DFT results

Within the Boltzmann equation for a metal (r2SCAN, scaled by Ziman's formula, with PBEsol's spin-orbit correction), HfScGe4 in Amm2, No. 38 is found to have a phonon-limited resistivity at 77 K by Ziman's formula in r2SCAN, with any correction for spin-orbit coupling of 2.75 μΩ cm.

Within the Boltzmann equation for a metal (r2SCAN, scaled by Ziman's formula, with PBEsol's spin-orbit correction), Mo4Ta3Ti2 in I4/mmm, No. 139 (spin-orbit: if heavy) is found to have a phonon-limited resistivity at 77 K by Ziman's formula in r2SCAN, with any correction for spin-orbit coupling of 4.89 μΩ cm.

ZrHf2C2 in R-3m, No. 166 was studied in the Boltzmann equation for a metal (r2SCAN, scaled by Ziman's formula, with PBEsol's spin-orbit correction), where its phonon-limited resistivity at 77 K by Ziman's formula in r2SCAN, with any correction for spin-orbit coupling equals 3.93 μΩ cm.

ζ-Ta4C3 was studied in the Boltzmann equation for a metal (r2SCAN, scaled by Ziman's formula, with PBEsol's spin-orbit correction), where its phonon-limited resistivity at 77 K by Ziman's formula in r2SCAN, with any correction for spin-orbit coupling equals 3.10 μΩ cm.

Zr4InTe8 in P-3m1, No. 164 (spin-orbit: if heavy) was studied in the Boltzmann equation for a metal (r2SCAN, scaled by Ziman's formula, with PBEsol's spin-orbit correction), where its phonon-limited resistivity at 77 K by Ziman's formula in r2SCAN, with any correction for spin-orbit coupling equals 28.24 μΩ cm.

Within the Boltzmann equation for a metal (r2SCAN, scaled by Ziman's formula, with PBEsol's spin-orbit correction), Pd5HgZn2 in I4/mmm is found to have a phonon-limited resistivity at 77 K by Ziman's formula in r2SCAN, with any correction for spin-orbit coupling of 1.56 μΩ cm.

Within the Boltzmann equation for a metal (r2SCAN, scaled by Ziman's formula, with PBEsol's spin-orbit correction), CrTa2B2 in P4/mbm, No. 127 is found to have a phonon-limited resistivity at 77 K by Ziman's formula in r2SCAN, with any correction for spin-orbit coupling of 3.54 μΩ cm.

Sc5Sb4S in I4/m, No. 87 (spin-orbit: if heavy) was studied in the Boltzmann equation for a metal (r2SCAN, scaled by Ziman's formula, with PBEsol's spin-orbit correction), where its phonon-limited resistivity at 77 K by Ziman's formula in r2SCAN, with any correction for spin-orbit coupling equals 5.99 μΩ cm.

SnGaCa2 in Amm2, No. 38 was studied in the Boltzmann equation for a metal (r2SCAN, scaled by Ziman's formula, with PBEsol's spin-orbit correction), where its phonon-limited resistivity at 77 K by Ziman's formula in r2SCAN, with any correction for spin-orbit coupling equals 6.90 μΩ cm.

Within the Boltzmann equation for a metal (r2SCAN, scaled by Ziman's formula, with PBEsol's spin-orbit correction), PtZr6Sb2 in P-62m, No. 189 is found to have a phonon-limited resistivity at 77 K by Ziman's formula in r2SCAN, with any correction for spin-orbit coupling of 8.30 μΩ cm.

SnNb2C MAX phase in P6_3/mmc, No. 194 was studied in the Boltzmann equation for a metal (r2SCAN, scaled by Ziman's formula, with PBEsol's spin-orbit correction), where its phonon-limited resistivity at 77 K by Ziman's formula in r2SCAN, with any correction for spin-orbit coupling equals 2.33 μΩ cm.

Within the Boltzmann equation for a metal (r2SCAN, scaled by Ziman's formula, with PBEsol's spin-orbit correction), Tl2Pt in I4/mcm, No. 140 is found to have a phonon-limited resistivity at 77 K by Ziman's formula in r2SCAN, with any correction for spin-orbit coupling of 13.11 μΩ cm.

Bi3Te4 in R-3m was studied in the Boltzmann equation for a metal (r2SCAN, scaled by Ziman's formula, with PBEsol's spin-orbit correction), where its phonon-limited resistivity at 77 K by Ziman's formula in r2SCAN, with any correction for spin-orbit coupling equals 46.24 μΩ cm.

Sc6Sb5Te in P4/mmm, No. 123 (spin-orbit: if heavy) was studied in the Boltzmann equation for a metal (r2SCAN, scaled by Ziman's formula, with PBEsol's spin-orbit correction), where its phonon-limited resistivity at 77 K by Ziman's formula in r2SCAN, with any correction for spin-orbit coupling equals 3.81 μΩ cm.

PtLaGe in I4_1md, No. 109 was studied in the Boltzmann equation for a metal (r2SCAN, scaled by Ziman's formula, with PBEsol's spin-orbit correction), where its phonon-limited resistivity at 77 K by Ziman's formula in r2SCAN, with any correction for spin-orbit coupling equals 24.75 μΩ cm.

PtZr2Si2 in Immm, No. 71 was studied in the Boltzmann equation for a metal (r2SCAN, scaled by Ziman's formula, with PBEsol's spin-orbit correction), where its phonon-limited resistivity at 77 K by Ziman's formula in r2SCAN, with any correction for spin-orbit coupling equals 3.17 μΩ cm.

Within the Boltzmann equation for a metal (r2SCAN, scaled by Ziman's formula, with PBEsol's spin-orbit correction), Y3Te2Se2 in C2/m, No. 12 is found to have a phonon-limited resistivity at 77 K by Ziman's formula in r2SCAN, with any correction for spin-orbit coupling of 7.41 μΩ cm.

Within the Boltzmann equation for a metal (r2SCAN, scaled by Ziman's formula, with PBEsol's spin-orbit correction), Ta2V3Ge in P63/mmc is found to have a phonon-limited resistivity at 77 K by Ziman's formula in r2SCAN, with any correction for spin-orbit coupling of 18.97 μΩ cm.

NiW2B2 in Immm, No. 71 was studied in the Boltzmann equation for a metal (r2SCAN, scaled by Ziman's formula, with PBEsol's spin-orbit correction), where its phonon-limited resistivity at 77 K by Ziman's formula in r2SCAN, with any correction for spin-orbit coupling equals 4.42 μΩ cm.

Within the Boltzmann equation for a metal (r2SCAN, scaled by Ziman's formula, with PBEsol's spin-orbit correction), A15 W is found to have a phonon-limited resistivity at 77 K by Ziman's formula in r2SCAN, with any correction for spin-orbit coupling of 3.81 μΩ cm.

Within the Boltzmann equation for a metal (r2SCAN, scaled by Ziman's formula, with PBEsol's spin-orbit correction), Hf2SiAs3 in P-4m2, No. 115 is found to have a phonon-limited resistivity at 77 K by Ziman's formula in r2SCAN, with any correction for spin-orbit coupling of 5.08 μΩ cm.

Within the Boltzmann equation for a metal (r2SCAN, scaled by Ziman's formula, with PBEsol's spin-orbit correction), Sc3P2Te in P6_3/mmc, No. 194 is found to have a phonon-limited resistivity at 77 K by Ziman's formula in r2SCAN, with any correction for spin-orbit coupling of 1.72 μΩ cm.

WTaB2 in Amm2, No. 38 was studied in the Boltzmann equation for a metal (r2SCAN, scaled by Ziman's formula, with PBEsol's spin-orbit correction), where its phonon-limited resistivity at 77 K by Ziman's formula in r2SCAN, with any correction for spin-orbit coupling equals 1.68 μΩ cm.

Within the Boltzmann equation for a metal (r2SCAN, scaled by Ziman's formula, with PBEsol's spin-orbit correction), TiHfN2 in P4/mmm, No. 123 is found to have a phonon-limited resistivity at 77 K by Ziman's formula in r2SCAN, with any correction for spin-orbit coupling of 3.08 μΩ cm.